Simulation summary

r²SCAN+D3(BJ)-ATM gives rhombohedral LuBiO2 in No. 166 a cell volume per atom of 17.4 Å³/atom.